Simulation summary

According to HSE06+D3, an atomically thin sheet of Sn2TiZr2Se10 (space group #12) (2 ML) has an energy of cleavage of 0.24 J/m2.

At the r²SCAN+rVV10 level, a (100)-oriented MnSc2Ge2 surface (space group #127) (13.0-Å-thick slab) (remark: not the ground state; doubtful: it includes the strain energy of another functional's geometry) shows a specific surface energy of 1.83 J/m2.

According to PBEsol, arsenic replacing germanium (As_{Ge}) in Ge2N2O (space group #8) (sublattice concentration 1/12) (remark: doubtful: it relaxed to a cell whose proportions differ from the given one's by over 8%) has a substitutional energy of 2.92 eV.

According to PET-OMAD-S (machine-learned potential), Rb4AuBr2Cl (space group P2/m) has a compression modulus of 14 GPa.

At the r2SCAN level, Cu3PS4 (space group #215) shows an a-axis length of 5.159 angstrom.

At the r²SCAN+D3(BJ)-ATM level, tin replacing antimony (Sn_{Sb}) in Bi2Pd4Sr3Sb2 (space group #164) (16.7% Sn-doped) shows a density of states within about 0.4 eV of the Fermi energy of 0.377 states/eV per atom.

According to r²SCAN+rVV10, a (11-20)-oriented alpha-MoB2 surface (space group #191) (4.5-Å-thick slab) (remark: doubtful: it includes the strain energy of another functional's geometry) has a specific surface energy of 2.63 J/m2.

According to PBEsol, InRbSbH (space group #160) has a theoretical electronic band gap of 0.80 eV.

At the r2SCAN level, a neutral H interstitial in La3Ti4O12 (space group Amm2) (38-atom cell, from the pure elements) shows an E_form of 0.55 eV.

According to r2SCAN, Co2C (space group #58) has a density of states within about 0.4 eV of the Fermi energy of 0.989 states/eV per atom.

At the PBEsol level, zinc replacing indium (Zn_{In}) in AlInZr6 (space group #123) (sublattice concentration 1/4) shows a density of states within about 0.4 eV of the Fermi energy of 0.862 states/eV per atom.

According to LDA, Al substituting for In in In2GaAsSb2 (space group I-4m2) (1 in 10) (remark: doubtful: it includes the strain energy of another functional's geometry) has a substitutional energy of -0.32 eV.

At the r²SCAN+D3(BJ) level, AlGeTe3 (space group #162) shows an atomic volume of 29.8 Å³/atom.

At the PBEsol level, a (110) film of AuZn2Ga (about 7 Å thick) shows a theoretical electronic band gap of 0.00 eV.

At the PBEsol level, Ga2Nb2Hf (space group #127) shows a heat of formation of -0.45 eV/atom.

At the MS-B86bl level, In substituting for Cu in L12 AuCu3 (space group Pm-3m) (1 in 24) (remark: doubtful: it includes the strain energy of another functional's geometry) shows a substitutional energy of 0.21 eV.